tetragonal MnK2CsCl5 [I4/mcm] / HSE06 / largest magnitude of the magnetisation integrated over one Mn-centred atomic sphere 4.31 Bohr magnetons
Al5O8 [P63mc] / r2SCAN / Al 3p projected DOS at the Fermi level (states/eV per Al atom) 0.005 / O 2p projected DOS at the Fermi level (states/eV per O atom) 0.54
YCu2In [Pmma] / r2SCAN / Re ε_r at 633 nm wavelength -3.4 / imaginary part of the relative permittivity at 633 nm 18
LiSr3SbO6 [R-3c] / r2SCAN with spin–orbit coupling / SOC-induced valence-band spin splitting 0.00 meV / spin-splitting parameter α of the valence band 0.00 eV Å / spin-orbit-induced spin splitting in the conduction band 0.00 meV / spin-splitting parameter α of the conduction band 0.00 eV Å
tetragonal RhRuYbGe2 [I-4m2] / r2SCAN / imaginary part of the interband dielectric function at 0.5 eV 57 / imaginary part of the interband dielectric function at 0.75 eV 30 / imaginary part of the interband dielectric function at 1 eV 21 / imaginary part of the interband dielectric function at 1.25 eV 18 / imaginary part of the interband dielectric function at 1.5 eV 18 / imaginary part of the interband dielectric function at 2 eV 17
orthorhombic Mg5La6Sb [Cmmm] / r2SCAN / average Bader volume per La atom 31.0 Å3 / average Bader volume per Mg atom 29.1 Å3 / average Bader volume per Sb atom 43.2 Å3
tetragonal Ru5TaTi4 [P4/mmm] / r2SCAN / DOS at the Fermi level (SOC included) 0.30 per eV per atom / cohesive energy including spin-orbit coupling 6.42 eV/atom
hexagonal GaTaTiC [P-6m2] / r2SCAN / volume-normalised absorption cross-section of a small spherical particle in water over 400–700 nm 12 μm²/μm³ / volume-normalised absorption cross-section of a small spherical particle in water over 700–1350 nm 4.9 μm²/μm³
hexagonal PuRb2Cl6 [P63mc] / r2SCAN+rVV10 shifted to the HSE06 gap / index of refraction at 589 nm for light polarized perpendicular to the c-axis 1.81 / refractive index n in the crystallographic c direction at λ = 589 nm 1.77
monoclinic CuCeF5 [C2/c] / r2SCAN / degree of spin polarization of the current -94 %
tetragonal Sr4LiSi4N8F [P4nc] / r2SCAN / electron eff. mass (ab plane) 0.60 m₀ / effective mass of electrons along the crystallographic c axis 1.3 m₀
ZnO [Pnma] / HSE06 / calculated energy gap 2.6 eV [lab value: ZnO (phase not stated): band gap = 3.4 eV (bulk, experimental value)]
LiNiGaF6 [P42nm] / r2SCAN+U / formation energy from the elements -2.8 eV/atom
V2MoRh [Cmcm] / r2SCAN / bulk resistivity times mean free path along the axis where the product is largest 12.6 ×10⁻¹⁶ Ω m² / degree of spin polarization of the current -23 %
Cs2CeAcSe4 [P2/m] / r2SCAN+rVV10 / energy above the hull (EAH) 6 meV atom⁻¹ / crystal binding energy relative to isolated atoms 4.63 eV/atom / mass density 5.38 g/cm³ / formation energy per atom including spin-orbit coupling -2.056 eV/atom
tetragonal La5P4S [I4/mmm] / r2SCAN+rVV10 / volume-normalised absorption cross-section of a small spherical particle in water over 400–700 nm 11 μm²/μm³ / volume-normalised absorption cross-section of a small spherical particle in water over 700–1350 nm 4.7 μm²/μm³